DFT results

[BEEF-vdW] Sr2MoWO6 [P-1] (remark: doubtful: the cell and its end members may not have kept one structure): ΔE_mix vs. C2/m SrMoO3 and C2/m SrWO3 = -18.75 meV/atom